First-principles data

Rh3NiTi8 (No. 123) / DFT (r2SCAN) / real part of the relative permittivity at 633 nm: 4.1 / ε2 at 633 nm: 33
HgCuCsF6 (No. 74) / DFT (r2SCAN) / mean atoms-in-molecules (AIM) charge on Cs: 0.95 e / mean atoms-in-molecules (AIM) charge on Cu: 1.76 e / mean atoms-in-molecules (AIM) charge on Hg: 1.36 e / mean atoms-in-molecules (AIM) charge on F: -0.68 e